First-principles data

Compound; Symmetry; System; Theory; Remark; Result
CuLuOTe; P4/nmm, tetragonal; -; r2SCAN meta-GGA; -; lowest zone-centre optic mode frequency (negative when imaginary) 46.93 cm^-1
In4P3Sb; Cm, monoclinic; -; DFT (PBEsol); -; lowest zone-centre optic mode frequency (negative when imaginary) 33.16 cm^-1
Pd2SrZn; R-3m, rhombohedral; -; DFT (PBEsol); -; "lowest zone-centre optic mode frequency (negative when imaginary) 76.01 cm^-1; phonon resistivity ρ_ph perpendicular to c at T = 300 K 5.484 μΩ-cm; c-axis electron-phonon resistivity at 300 K 13.82 μΩ-cm; λ_e-ph 0.148; electron mean free path at 300 K 24.33 nm"
CmCo2; Fd-3m, cubic; -; DFT (PBEsol); not the ground state; lowest zone-centre optic mode frequency (negative when imaginary) 106.2 cm^-1
B2PAs; P-4m2; at 4 GPa; DFT (PBEsol); -; lowest zone-centre optic mode frequency (negative when imaginary) 244.0 cm^-1
CaYSbS; R3m; -; DFT (PBEsol); -; lowest zone-centre optic mode frequency (negative when imaginary) 126.5 cm^-1
Pb3SeTe2; P-3m1, trigonal; -; CHGNet 0.3.0 (machine-learned potential); -; lowest zone-centre optic mode frequency (negative when imaginary) 11.12 cm^-1
OPb; Pnma, orthorhombic; (100)-plane biaxial strain: -1%; r2SCAN+rVV10; -; lowest zone-centre optic mode frequency (negative when imaginary) 16.30 cm^-1
As2AuGe; C2/m, monoclinic; P = 10 GPa; DFT (PBEsol); -; lowest zone-centre optic mode frequency (negative when imaginary) 57.41 cm^-1
F8InLi5; I-4m2, tetragonal; -; SevenNet-0 (machine-learned potential); -; lowest zone-centre optic mode frequency (negative when imaginary) -34.38 cm^-1
GaInN4Sc2; Cmmm, orthorhombic; -; DFT (PBEsol); -; lowest zone-centre optic mode frequency (negative when imaginary) 90.74 cm^-1
CoMn3Ni2; Pmmm, orthorhombic; -; MEAM (force field); not the ground state; lowest zone-centre optic mode frequency (negative when imaginary) 93.20 cm^-1
AgAu2Zn; P4/mmm, tetragonal; P = 3 GPa; PET-MAD-S 1.6 (machine-learned potential); -; lowest zone-centre optic mode frequency (negative when imaginary) 61.03 cm^-1
chalcopyrite NaPN2; I-42d; -; GAM; -; "lowest zone-centre optic mode frequency (negative when imaginary) 140.9 cm^-1; relative permittivity ε_r (electronic contribution, averaged over directions) 3.913; long-wavelength index of refraction (isotropic average) 1.978; birefringence (n_e − n_o) -0.011"
AlAsGa2Te3; Cm, monoclinic; -; r2SCAN meta-GGA; -; lowest zone-centre optic mode frequency (negative when imaginary) 36.21 cm^-1
GaLaMn; P4/nmm, tetragonal; -; DFT (PBEsol); not the ground state; lowest zone-centre optic mode frequency (negative when imaginary) 74.20 cm^-1